First-principles data

At the hybrid DFT (HSE06) level, Be$_3$ZnSe$_4$ in P-43m, no. 215 (at a pressure of 10 GPa) shows a lattice constant a of 5.105 Å, a density of 5.097 g/cm³, a mean distance to the nearest neighbour of 2.193 Å, a shortest distance from Se to its first shell of neighbours of 2.173 Å, a longest distance from Se to its first shell of neighbours of 2.330 Å and a change in volume of -10.13 %.
According to AM05, Mg4S2SeTe in P4mm has an electron effective mass of 0.29 m_e.
According to DFT (r2SCAN), RbMgTlF$_4$ in I4mm, no. 107 (under biaxial strain of -2.4% in the (001) plane) has a lattice constant a of 3.934 Å, a lattice constant c of 14.36 Å, a density of 5.832 g/cm³, a mean distance to the nearest neighbour of 2.211 Å, a shortest distance from Tl to its first shell of neighbours of 2.783 Å and a longest distance from Tl to its first shell of neighbours of 3.086 Å.
At the optPBE-vdW level, PtTe$_5$ in Cmmm, no. 65 (at a pressure of 1.5 GPa) (remark: without LO-TO splitting) shows a highest zone-center phonon of 152 cm-1.
According to DFT (LDA), Cu$_3$AlNi$_2$ in P3m1, no. 156 (fixed Ru$_3$AlNi$_2$ cell) has a magnetic moment of 0.07 μB/atom.
According to r2SCAN+D3(BJ), Ca2CdBr6 in C2/m has a volume of 31.2 Å³/atom.
At the DFT (r2SCAN) level, Sn2O3 in P21/c (-1.5% biaxial strain in the (001) plane) shows a lattice constant a of 7.290 Å, a lattice constant b of 5.322 Å, a lattice constant c of 7.749 Å, a density of 6.889 g/cm³, a mean distance to the nearest neighbour of 2.066 Å and a shortest distance from Sn to its first shell of neighbours of 2.031 Å.
At the hybrid DFT (HSE06) level, Nb$_4$ZnSiC$_2$ in P-6m2, no. 187 (fixed Nb$_4$ZnAlC$_2$ cell) shows a density of states within about 0.2 eV of the Fermi level of 0.430 states/eV per atom.
At the DFT (r2SCAN) level, MgZn2Te3 in P-3m1 shows a density of states within about 0.2 eV of the Fermi level of 0.341 states/eV per atom.
According to DFT (r2SCAN), Be$_2$Hg$_4$Se$_5$Te in P3m1, no. 156 has a density of 7.117 g/cm³, a mean distance to the nearest neighbour of 2.480 Å, a lattice constant a of 4.134 Å, a lattice constant c of 21.16 Å and a mean distance from the Be site to its 4 nearest neighbours of 2.425 Å.
According to vdW-DF3-opt2, TaBiO$_5$ in P4/n, no. 85 has a volume of 13.8 Å³/atom.
At the hybrid DFT (HSE06) level, Ba$_2$GeS$_4$ in Ama2, no. 40 (fixed Ba$_2$SiS$_4$ cell) shows a calculated smallest direct gap of 3.899 eV.
At the r2SCAN+rVV10 level, NbCoNiSi$_2$ in I-4m2, no. 119 shows a density of states within about 0.2 eV of the Fermi level of 0.428 states/eV per atom, a spin polarisation near the Fermi level of -6.18 % and a largest spin moment on one atom of 0.729 μB.
According to DFT (r2SCAN), Ba$_3$HfSnPbO$_9$ in P3m1, no. 156 (fixed Ba$_3$HfTiSnO$_9$ cell) (remark: without LO-TO splitting) has a highest zone-center phonon of 858 cm-1.
At the SevenNet-0 (machine-learned potential) level, Mg$_2$Hg$_5$Se$_2$Te$_5$ in R3m, no. 160 (remark: without LO-TO splitting) shows a highest zone-center phonon of 270 cm-1.
According to PET-OMAD-S (machine-learned potential), MgZn$_3$S$_3$Se in P3m1, no. 156 has a mean lattice thermal conductivity at 300 K of 12.12 W/(m K), a lattice thermal conductivity across the c axis at 300 K of 13.68 W/(m K), a lattice thermal conductivity along the c axis at 300 K of 8.979 W/(m K) and a mean lattice thermal conductivity at 300 K with a single isotope of each element of 12.58 W/(m K).
According to MACE-MPA-0 (machine-learned potential), HfMo$_2$O in Cmmm, no. 65 (remark: doubtful: it relaxed to a cell whose proportions differ from the given one's by over 8%; without LO-TO splitting) has a highest zone-center phonon of 535 cm-1.
According to DFT-PBEsol, TaFeCoSi in F-43m, no. 216 has a calculated band gap of 0.00 eV.
According to WC, Rb$_2$Zn$_2$PAs in P-6m2, no. 187 has a hole mass (harmonic mean over directions) of 0.113 m_e.
According to DFT-PBEsol, SrSnC in P4/nmm, no. 129 (fixed SrSnN cell) has a resistivity times mean free path, ρλ (along c) of 25.77 10⁻¹⁶ Ω m².
According to M05, Hf$_2$PtSe$_3$STe$_2$ in Cm, no. 8 ((001) biaxial strain, ε$_∥$ = +3%, ε$_⊥$ = 0) has a calculated band gap of 1.63 eV.
At the PET-OMAD-S (machine-learned potential) level, CaMg$_2$H$_6$ in P4/mmm, no. 123 shows a volume of 11.6 Å³/atom.
According to DFT-PBEsol, Li$_2$LaAlO$_4$ in I-42m, no. 121 has a calculated smallest direct gap of 4.826 eV.
According to B3LYP, Y$_6$WO$_{12}$ in R-3, no. 148 has a calculated band gap of 4.84 eV.
At the DFT (r2SCAN) level, ScInW$_2$N$_6$ in Pm, no. 6 shows a bulk modulus of 118 GPa.
According to hybrid DFT (HSE06), CoPb$_2$I$_6$ in C2/m, no. 12 has a largest spin moment on one atom of 2.685 μB.
According to r2SCAN+SOC, Fe3Al2Ge in P-3m1 (remark: doubtful) has a magnetic moment of 0.17 μB/atom.
At the DFT (r2SCAN) level, Sn$_3$GeSi in R3m, no. 160 (strained +3.6% in shear between [1-100] and [0001]) shows an energy relative to the unstrained cell of 3.518 meV/atom and a shear stress of 1.052 GPa.
At the evGW0@r2SCAN level, CdMg$_2$S$_2$Se in R3m, no. 160 (at a pressure of 4 GPa) shows a calculated band gap of 3.30 eV.
At the DFT (r2SCAN) level, zircon-type lutetium orthovanadate in I4$_1$/amd, no. 141 (at a pressure of 6 GPa) shows a lowest optical phonon at the zone centre (negative if imaginary) of 52.36 cm⁻¹, a mean electronic relative permittivity of 4.219, a long-wavelength refractive index (mean over directions) of 2.054 and a birefringence (extraordinary less ordinary index) of 0.172.
At the DFT (r2SCAN) level, rocksalt indium monoselenide ((001) biaxial strain, ε$_∥$ = +2.25%, ε$_⊥$ = 0) shows a mean distance to the nearest neighbour of 2.931 Å, a shortest distance from Se to its first shell of neighbours of 2.931 Å and a longest distance from Se to its first shell of neighbours of 2.997 Å.
At the MEAM (force field) level, L11 PtCu in R-3m (+3% biaxial strain in the (11-20) plane) (remark: without LO-TO splitting) shows a highest zone-center phonon of 142 cm-1.